| formula | space group | system | functional | remark | defect formation energy at mid-gap [eV] |
|---|---|---|---|---|---|
| AsCa₃Cl₃ | Pm-3m, no. 221 | vacancy on the As sublattice (VAs), at the chemical potential limit most favorable to the defect | r2SCAN+rVV10 with HSE06 band edges | further charges may be stable | 0.08 |
| Ga₃InN₄ | P3m1, no. 156 | C dopant on a N site (CN), 1b position, fractional coordinates 1/3, 2/3, 0.44, at the chemical potentials of the compound's decomposition products | r2SCAN with HSE06 band edges | further charges may be stable | 3.13 |
| cuprous tetrachloroaluminate (CuAlCl₄) | P-42c, no. 112 | vacancy on the Cu sublattice (VCu), at the chemical potential limit most favorable to the defect | r2SCAN with HSE06 band edges | further charges may be stable | -0.68 |
| rock-salt strontium monosulfide | Fm-3m, no. 225 | Y dopant on a Sr site (YSr), at the chemical potential limit most favorable to the defect | r2SCAN+rVV10 with HSE06 band edges | further charges may be stable | -1.07 |